r²SCAN+rVV10 predicts that the etch step (*Si)2(*SiH)SiH + CF2(g) → (*Si)(*SiH)SiH-CF2-*Si (CF2 inserting into the Si-Si back bond) on H-terminated Si(100)-(2×1), one H per dimer atom (simulation cell with a 1.18 nm² cross-section parallel to the surface) has a ZPE correction to the activation energy from the adsorbed state of 0.03 eV, a ZPVE correction to the saddle-point energy relative to isolated reactants of 0.06 eV, a change in zero-point energy on adsorption, before reaction of 0.03 eV and a zero-point energy correction to the reaction energy, from separated reactants to product of 0.10 eV.
r2SCAN meta-GGA predicts that F-43m 3C-SiC with As impurities filling 3.12% of the C sites (N_As = 1.5×10²¹ cm⁻³) (without spin-orbit coupling, periodic arrangement of neutral dopant atoms, undoped bulk r2SCAN cell dimensions) (remark: not checked against measurements) has a number of conduction electrons per impurity atom of 1.
scalar-relativistic Hartree-Fock gives an isolated pair of neutral C and O atoms (lowest electronic state found, relative to the separate atoms) (remark: not checked against measurements) an interatomic potential at 0.6 Å of 65.92 eV, an interatomic potential at 0.7 Å of 26.77 eV, an interatomic potential at 0.8 Å of 6.873 eV, an interatomic potential at 0.9 Å of -2.660 eV and an interatomic potential at 1 Å of -6.616 eV.
DFT (PBEsol) gives Al substituting for Ni at the coincidence interface of NiAl(110) with bcc Ta(110) (interfacial area of 0.70 nm² per antisite, 2:3 surface-cell matching, rotated 0°, strains of 0.1% and 0.1% applied to Ta) (remark: not checked against measurements; an idealized interface, with no sites tried inside the Ta) a solute segregation energy to the energetically preferred site from a substitutional site in bulk NiAl (negative if bound) of -0.51 eV.